Calculated properties

At the revPBE+D3 level, rock-salt ScN in Fm-3m shows a formation energy from the elements of -2.08 eV/atom. Experiment gives it a formation enthalpy of -297.9 kJ/mol (NaCl type, 298 K).